Computed values

compound & symmetry & case & theory & remark & result \\
\hline
β-Ga2O3 & No. 12 & C-F pair (C(O)–F(O)), charge -1, on the O site with 4 Ga at 1.87 to 2.07 Å and the O site with 3 Ga at 1.84 to 1.94 Å, atom: Ga with 1 C at 1.93 Å, 4 O at 1.96 to 2.08 Å and 1 F at 2.36 Å, 1.9 Å from the defect & HSE06 ΔSCF on r2SCAN geometries & such values missed their lab check, which had only other elements & core-level Ga 2p binding-energy shift (relative to the same site in the perfect crystal) -1.01 eV; core-level Ga 2p binding-energy shift (relative to the mean over Ga's sites in the perfect crystal) -1.05 eV \\
In-Ga-Zn oxide (amorphous, 1:4:1 metal atomic ratio) & - & metal with a share of the trapped electrons at an O vacancy (charge 0) & r2SCAN ΔSCF & not checked against measurements; a learned potential made the glass; some sites include a lasting rearrangement of the glass & core-level Ga 2p binding-energy shift (relative to its element's mean in the defect-free film, mean over 13 sites where that is Ga) -0.27 eV; core-level Ga 2p binding-energy shift (relative to its element's mean in the defect-free film, lowest of 13 sites where that is Ga) -0.94 eV; core-level Ga 2p binding-energy shift (relative to its element's mean in the defect-free film, highest of 13 sites where that is Ga) 0.14 eV; scatter (1σ) of the core-level Ga 2p binding-energy shift (over 13 sites where that is Ga) 0.26 eV; core-level Ga 2p binding-energy shift (relative to its element's mean in the defect-free film, mean over the 9 sites where it's bonded to 3 O) -0.26 eV; core-level Ga 2p binding-energy shift (relative to its element's mean in the defect-free film, mean over the 4 sites where it's bonded to 4 O) -0.31 eV \\
In-Ga-Zn oxide (amorphous, 1:2:1 metal atomic ratio) & - & Ga atom (with a share of the trapped electrons; neighbours O at 1.89, 1.94, 1.95 and 2.07 Å; nearest metal In at 2.75 Å; 1.75 Å from the defect) at an O vacancy (charge 0; the missing O was bonded to 1 In and 2 Ga; nearest metals In at 1.6 Å, Ga at 1.7 Å, Ga at 2.1 Å, Ga at 3.5 Å and Ga at 3.7 Å) & r2SCAN ΔSCF & not checked against measurements; a learned potential made the glass & core-level Ga 2p binding-energy shift (relative to its element's mean in the defect-free film) -0.41 eV \\
GaN & - & Mg-vacancy pair (Mg(Ga)–v(N)), charge +2, atom: Ga with 3 N at 1.87 Å, 2.3 Å from the defect & r2SCAN ΔSCF & such values missed their lab check, which had only other elements & core-level Ga 2p binding-energy shift (relative to the perfect crystal) 1.65 eV; initial-state part of the Ga 2p shift (relative to the perfect crystal) 1.79 eV; final-state (screening) part of the Ga 2p shift (relative to the perfect crystal) -0.14 eV \\
amorphous InGaZnO4 & - & Ga atom (with a share of the trapped electrons; neighbours O at 1.92, 1.97 and 1.98 Å; nearest metal Ga at 2.60 Å; 2.16 Å from the defect) at an O vacancy holding one H (charge -1; as H on metal; the missing O was bonded to 1 In, 1 Ga and 1 Zn; nearest metals Zn at 2.0 Å, In at 2.1 Å, Ga at 2.2 Å, Ga at 2.6 Å and Ga at 2.9 Å) & LAK ΔSCF on r2SCAN geometries & not checked against measurements; a learned potential made the glass; it may ionize in a larger cell; metals trap two of the electrons, and in HSE06 such forms are almost never as stable as charge +1; without the cell's charged background, about 0.2 eV higher per unit of positive charge & core-level Ga 2p binding-energy shift (relative to its element's mean in the defect-free film) -0.69 eV \\
amorphous Ga-Zn-O with Ga:Zn = 5:1 & - & Ga atom (with a share of the trapped electrons; neighbours O at 1.92, 1.97 and 1.98 Å; nearest metal Ga at 2.54 Å; 2.86 Å from the defect) at interstitial H (charge -1; as a hydroxyl; nearest metals Zn at 2.4 Å, Ga at 2.4 Å, Ga at 2.9 Å, Ga at 3.1 Å and Ga at 3.6 Å) & LAK ΔSCF on r2SCAN geometries & not checked against measurements; a learned potential made the glass; metals trap two of the electrons, and in HSE06 such forms are almost never as stable as charge +1; includes a lasting rearrangement of the glass; without the cell's charged background, about 0.2 eV higher per unit of positive charge & core-level Ga 2p binding-energy shift (relative to its element's mean in the defect-free film) -0.96 eV \\
amorphous Ga-Zn-O with Ga:Zn = 2:1 & - & Ga atom (with a share of the trapped electrons; neighbours O at 1.86, 1.86 and 2.10 Å; nearest metal Ga at 2.38 Å; 2.36 Å from the defect) at interstitial H (charge -1; as a hydroxyl; nearest metals Ga at 2.4 Å, Ga at 2.4 Å, Ga at 2.5 Å, Ga at 2.5 Å and Ga at 2.6 Å) & HSE06 ΔSCF on r2SCAN geometries & not checked against measurements; a learned potential made the glass; metals trap two of the electrons, and in HSE06 such forms are almost never as stable as charge +1; without the cell's charged background, about 0.2 eV higher per unit of positive charge & core-level Ga 2p binding-energy shift (relative to its element's mean in the defect-free film) -0.20 eV \\
In-Ga-Zn oxide (amorphous, 1:3:2 metal atomic ratio) & - & Ga atom (with a share of the trapped electrons; neighbours O at 1.85, 1.91 and 1.99 Å; nearest metal Zn at 2.33 Å; 3.67 Å from the defect) at interstitial H (charge -1; as a hydroxyl; nearest metals Ga at 2.5 Å, Zn at 2.5 Å, Ga at 2.6 Å, In at 3.0 Å and Zn at 3.4 Å) & HSE06 ΔSCF on r2SCAN geometries & not checked against measurements; a learned potential made the glass; metals trap two of the electrons, and in HSE06 such forms are almost never as stable as charge +1; without the cell's charged background, about 0.2 eV higher per unit of positive charge & core-level Ga 2p binding-energy shift (relative to its element's mean in the defect-free film) -1.04 eV \\
amorphous Ga-Zn-O with Ga:Zn = 1:2 & - & Ga atom (neighbours O at 1.89, 1.96, 1.98 and 2.08 Å; H at 1.63 Å; nearest metal Ga at 2.96 Å; 1.63 Å from the defect) at an O vacancy holding one H (charge -1; as H on metal; the missing O was bonded to 1 Ga and 3 Zn; nearest metals Zn at 1.5 Å, Zn at 1.6 Å, Zn at 1.8 Å, Zn at 2.0 Å and Zn at 3.3 Å) & HSE06 ΔSCF on r2SCAN geometries & not checked against measurements; a learned potential made the glass; metals trap two of the electrons, and in HSE06 such forms are almost never as stable as charge +1; without the cell's charged background, about 0.2 eV higher per unit of positive charge & core-level Ga 2p binding-energy shift (relative to its element's mean in the defect-free film) 0.02 eV \\
GaAs & - & missing As atom (v(As)), charge +1, atom: Ga with 3 As at 2.40 Å, 2.9 Å from the defect & HSE06 ΔSCF on r2SCAN geometries & such values missed their lab check, which had only other elements; one k-point can split like atoms by about 0.3 eV & core-level Ga 2p binding-energy shift (relative to the perfect crystal) 0.79 eV \\
In-Ga-Zn oxide (amorphous, 2:3:1 metal atomic ratio) & - & Ga atom (neighbours O at 1.87, 1.89, 1.91, 1.93 and 2.00 Å; nearest metal Ga at 2.84 Å; 2.24 Å from the defect) at an O vacancy (charge +2; the missing O was bonded to 1 In and 2 Ga; nearest metals In at 2.2 Å, Ga at 2.2 Å, Ga at 2.3 Å, In at 3.4 Å and Zn at 3.4 Å) & r2SCAN ΔSCF & not checked against measurements; a learned potential made the glass; without the cell's charged background, about 0.2 eV higher per unit of positive charge & core-level Ga 2p binding-energy shift (relative to its element's mean in the defect-free film) 0.49 eV \\
Al2O3 on InGa3Zn2O8 (both amorphous) & - & Ga atom (bonded to 4 O at 1.83 to 1.90 Å; 5.6 Å into the amorphous InGa3Zn2O8 from the interface) in a stack & PBEsol ΔSCF on HSE06 geometries & atoms' shifts narrowly missed their lab check; one small model of the interface & core-level Ga 2p binding-energy shift (relative to the mean line inside the amorphous InGa3Zn2O8) 0.20 eV; initial-state part of the Ga 2p shift (relative to the mean line inside the amorphous InGa3Zn2O8) 0.22 eV; final-state (screening) part of the Ga 2p shift (relative to the mean line inside the amorphous InGa3Zn2O8) -0.02 eV \\
In-Ga-Zn oxide (amorphous, 4:2:3 metal atomic ratio) & - & Ga atom (neighbours O at 1.81, 1.84, 1.86 and 1.86 Å; nearest metal In at 3.04 Å), non-defective cell, melt-quench realization 2 & LAK ΔSCF on r2SCAN geometries & not checked against measurements; a learned potential made the glass & core-level Ga 2p binding-energy shift (relative to its element's mean in the defect-free film) 0.02 eV \\
In-Ga-Zn oxide (amorphous, 2:1:2 metal atomic ratio) & - & Ga atom (with a share of the trapped electrons; neighbours O at 1.86, 1.87 and 1.96 Å; nearest metal Zn at 2.47 Å; 4.33 Å from the defect) at an O vacancy holding one H (charge -1; as H on metal; the missing O was bonded to 2 In and 2 Zn; nearest metals Zn at 2.0 Å, In at 2.1 Å, In at 2.3 Å, Zn at 2.4 Å and Ga at 2.7 Å) & LAK ΔSCF on r2SCAN geometries & not checked against measurements; a learned potential made the glass; it may ionize in a larger cell; metals trap two of the electrons, and in HSE06 such forms are almost never as stable as charge +1; without the cell's charged background, about 0.2 eV higher per unit of positive charge & core-level Ga 2p binding-energy shift (relative to its element's mean in the defect-free film) -0.62 eV \\
amorphous In-Ga oxide (In:Ga = 1:1) & - & metal atom (of those within 4 Å) whose 1s level changes most at interstitial H (charge +1) & HSE06 ΔSCF on r2SCAN geometries & not checked against measurements; a learned potential made the glass; without the cell's charged background, about 0.2 eV higher per unit of positive charge; some sites include a lasting rearrangement of the glass & core-level Ga 2p binding-energy shift (relative to its element's mean in the defect-free film, mean over 6 sites where that is Ga) 0.26 eV; core-level Ga 2p binding-energy shift (relative to its element's mean in the defect-free film, lowest of 6 sites where that is Ga) -0.19 eV; core-level Ga 2p binding-energy shift (relative to its element's mean in the defect-free film, highest of 6 sites where that is Ga) 0.61 eV; core-level In 3d binding-energy shift (relative to its element's mean in the defect-free film, mean over 10 sites where that is In) 0.41 eV; core-level In 3d binding-energy shift (relative to its element's mean in the defect-free film, lowest of 10 sites where that is In) 0.00 eV; core-level In 3d binding-energy shift (relative to its element's mean in the defect-free film, highest of 10 sites where that is In) 0.78 eV \\
amorphous-SiO2/β-Ga2O3(010) stack & - & Ga atom (bonded to 6 O at 1.82 to 2.18 Å; 2.2 Å into the β-Ga2O3 from the interface) in a stack & PBEsol ΔSCF on HSE06 geometries & atoms' shifts narrowly missed their lab check; one small model of the interface & core-level Ga 2p binding-energy shift (relative to the mean line inside the β-Ga2O3) 0.06 eV; initial-state part of the Ga 2p shift (relative to the mean line inside the β-Ga2O3) -0.16 eV; final-state (screening) part of the Ga 2p shift (relative to the mean line inside the β-Ga2O3) 0.22 eV \\
In-Ga-Zn oxide (amorphous, 1:1:2 metal atomic ratio) & - & Ga atom (with a share of the trapped electrons; neighbours O at 1.89, 1.92 and 1.93 Å; nearest metal Ga at 2.47 Å; 1.39 Å from the defect) at an O vacancy (charge 0; the missing O was bonded to 2 Ga and 1 Zn; nearest metals Ga at 1.4 Å, Ga at 1.4 Å, Zn at 2.1 Å, In at 3.1 Å and Zn at 3.2 Å) & HSE06 ΔSCF on r2SCAN geometries & not checked against measurements; a learned potential made the glass & core-level Ga 2p binding-energy shift (relative to its element's mean in the defect-free film) 0.11 eV \\
In-Ga-Zn oxide (amorphous, 2:2:1 metal atomic ratio) & - & Ga atom (neighbours O at 1.86, 1.88, 1.89, 2.02 and 2.08 Å; nearest metal Ga at 3.03 Å; 2.83 Å from the defect) at interstitial H (charge +1; as a hydroxyl; nearest metals Ga at 2.5 Å, In at 2.7 Å, Ga at 2.8 Å, Zn at 2.8 Å and In at 2.9 Å) & LAK ΔSCF on r2SCAN geometries & not checked against measurements; a learned potential made the glass; without the cell's charged background, about 0.2 eV higher per unit of positive charge & core-level Ga 2p binding-energy shift (relative to its element's mean in the defect-free film) 0.72 eV \\
SiO2 on the polar planes of GaN & - & Ga atom (bonded to 3 N at 1.98 to 2.01 Å; 0.0 Å from the defect's centre; 0.6 Å into the GaN from the interface at the Ga face (0001) of GaN) at a Ga dangling bond (backed by three N) (charge 0; spin moment 1 μB; 0.6 Å into the GaN from the interface at the Ga face (0001) of GaN) in a stack & PBEsol ΔSCF on HSE06 geometries & atoms' shifts narrowly missed their lab check; one small model of the interface; the mean of any spin-split line & core-level Ga 2p binding-energy shift (relative to the same atom without the defect) 0.13 eV \\
Al2O3/In0.5Ga0.5As(110) interface & - & Ga atom (bonded to 4 As at 2.48 to 2.49 Å; 9.1 Å into the In0.5Ga0.5As from the interface) in a stack & PBEsol ΔSCF on HSE06 geometries & atoms' shifts narrowly missed their lab check; one small model of the interface; the alloy is an ordered stand-in & core-level Ga 2p binding-energy shift (relative to the mean line inside the In0.5Ga0.5As) 0.01 eV; initial-state part of the Ga 2p shift (relative to the mean line inside the In0.5Ga0.5As) 0.01 eV; final-state (screening) part of the Ga 2p shift (relative to the mean line inside the In0.5Ga0.5As) 0.00 eV \\
HfO2 on InGaZnO4 (both amorphous) & - & Ga atom (bonded to 5 O at 1.84 to 2.03 Å; 1.0 Å into the amorphous InGaZnO4 from the interface) in a stack & r2SCAN ΔSCF on HSE06 geometries & atoms' shifts narrowly missed their lab check; one small model of the interface & core-level Ga 2p binding-energy shift (relative to the mean line inside the amorphous InGaZnO4) -0.55 eV \\
In-Ga-Zn oxide (amorphous, 1:3:6 metal atomic ratio) & - & Ga atom (neighbours O at 1.80, 1.82, 1.85 and 2.01 Å; nearest metal Zn at 2.87 Å; 2.4 Å from the defect) at interstitial H (charge +1; as a hydroxyl; nearest metals Ga at 2.4 Å, In at 2.6 Å, In at 2.6 Å, Zn at 2.7 Å and Zn at 2.9 Å) & HSE06 ΔSCF on r2SCAN geometries & not checked against measurements; a learned potential made the glass; without the cell's charged background, about 0.2 eV higher per unit of positive charge & core-level Ga 2p binding-energy shift (relative to its element's mean in the defect-free film) 0.02 eV \\
Si & - & Ga-C pair (Ga(Si)–C(i)), charge -1, atom: Ga with 4 Si at 2.40 to 2.60 Å, part of the defect & HSE06 ΔSCF on r2SCAN geometries & such values missed their lab check, which had only other elements; one k-point can split like atoms by about 0.3 eV & core-level Ga 2p binding-energy shift (relative to Ga on Si's site at charge -1) 0.49 eV \\
pseudomorphic In0.5Ga0.5P/GaAs(001) & - & mean line of the regular Ga atoms inside the In0.5Ga0.5P in a stack & PBEsol ΔSCF on HSE06 geometries & one small model of the interface; the alloy is an ordered stand-in; includes this model's interface dipole & core-level Ga 2p binding-energy shift (relative to the mean line inside the GaAs) 0.14 eV \\
HfO2/GaAs(110) interface & - & Ga atom (bonded to 1 O at 1.99 Å and 3 As at 2.45 to 2.63 Å; 0.7 Å into the GaAs from the interface) in a stack & HSE06 ΔSCF & atoms' shifts narrowly missed their lab check; one small model of the interface & core-level Ga 2p binding-energy shift (relative to the mean line inside the GaAs) 0.41 eV \\
GaP & - & N dopant on a P site (N(P)), charge 0, atom: Ga with 1 N at 2.05 Å and 3 P at 2.40 Å, 2.1 Å from the defect & PBEsol ΔSCF on r2SCAN geometries & such values missed their lab check, which had only other elements & core-level Ga 2p binding-energy shift (relative to the perfect crystal) 0.22 eV \\
amorphous In-Ga-O with In:Ga = 1:2 & - & Ga atom (neighbours O at 1.85, 1.89, 2.04 and 2.08 Å; H at 1.63 Å; nearest metal Ga at 3.00 Å; 1.63 Å from the defect) at an O vacancy holding one H (charge -1; as H on metal; the missing O was bonded to 2 In and 2 Ga; nearest metals Ga at 1.9 Å, Ga at 2.4 Å, In at 2.5 Å, In at 2.6 Å and In at 2.7 Å) & HSE06 ΔSCF on r2SCAN geometries & not checked against measurements; a learned potential made the glass; metals trap two of the electrons, and in HSE06 such forms are almost never as stable as charge +1; without the cell's charged background, about 0.2 eV higher per unit of positive charge & core-level Ga 2p binding-energy shift (relative to its element's mean in the defect-free film) 0.01 eV \\
amorphous In-Ga-O with In:Ga = 3:1 & - & Ga atom (neighbours O at 1.81, 1.83 and 1.92 Å; H at 1.60 Å; nearest metal Ga at 3.06 Å; 1.6 Å from the defect) at an O vacancy holding two H (charge +2; as one H on metal and a hydroxyl; the missing O was bonded to 2 In and 2 Ga; nearest metals Ga at 2.0 Å, In at 2.2 Å, Ga at 2.2 Å, In at 2.7 Å and Ga at 3.4 Å) & r2SCAN ΔSCF & not checked against measurements; a learned potential made the glass; without the cell's charged background, about 0.2 eV higher per unit of positive charge & core-level Ga 2p binding-energy shift (relative to its element's mean in the defect-free film) 0.52 eV \\
In-Ga-Zn oxide (amorphous, 2:1:1 metal atomic ratio) & - & Ga atom (neighbours O at 1.83, 1.87 and 1.89 Å; H at 1.60 Å; nearest metal Ga at 3.14 Å; 1.6 Å from the defect) at interstitial H (charge -1; as H on metal; nearest metals Ga at 1.6 Å, In at 2.1 Å, Ga at 2.9 Å, Ga at 3.3 Å and Ga at 3.7 Å) & r2SCAN ΔSCF & not checked against measurements; a learned potential made the glass; usually not the lowest form at this charge; includes a lasting rearrangement of the glass; without the cell's charged background, about 0.2 eV higher per unit of positive charge & core-level Ga 2p binding-energy shift (relative to its element's mean in the defect-free film) -0.32 eV \\
In-Ga-Zn oxide (amorphous, 5:1:3 metal atomic ratio) & - & random atom, non-defective & r2SCAN ΔSCF & not checked against measurements; a learned potential made the glass & core-level Ga 2p binding-energy shift (relative to its element's mean in the defect-free film, mean over 8 sites) -0.04 eV; core-level Ga 2p binding-energy shift (relative to its element's mean in the defect-free film, lowest of 8 sites) -0.52 eV; core-level Ga 2p binding-energy shift (relative to its element's mean in the defect-free film, highest of 8 sites) 0.34 eV; scatter (1σ) of the core-level Ga 2p binding-energy shift (over 8 sites) 0.28 eV; core-level In 3d binding-energy shift (relative to its element's mean in the defect-free film, mean over 8 sites) -0.05 eV; core-level In 3d binding-energy shift (relative to its element's mean in the defect-free film, lowest of 8 sites) -0.22 eV \\
pseudomorphic Al0.25Ga0.75N/GaN(0001) & - & Ga atom (bonded to 4 N at 1.89 to 2.33 Å and 1 H at 1.94 Å; bonded to the added H; 1.7 Å into the Al0.25Ga0.75N from the interface at the N face (000-1) of GaN) at interstitial H (charge +1; 0.2 Å into the GaN from the interface at the N face (000-1) of GaN) in a stack & PBEsol ΔSCF on HSE06 geometries & atoms' shifts narrowly missed their lab check; one small model of the interface; the alloy is an ordered stand-in; includes this model's interface dipole & core-level Ga 2p binding-energy shift (relative to the mean line inside the GaN without the defect) 1.08 eV; initial-state part of the Ga 2p shift (relative to the mean line inside the GaN without the defect) 1.18 eV; final-state (screening) part of the Ga 2p shift (relative to the mean line inside the GaN without the defect) -0.10 eV \\
baddeleyite (ZrO2) & - & Ga-vacancy pair (Ga(Zr)–v(O)), charge +1, on the O site with 3 Zr at 2.05 to 2.16 Å, atom: Ga with 5 O at 1.92 to 2.27 Å, part of the defect & PBEsol ΔSCF on r2SCAN geometries & such values missed their lab check, which had only other elements & core-level Ga 2p binding-energy shift (relative to Ga on Zr's site at charge -1) 0.52 eV \\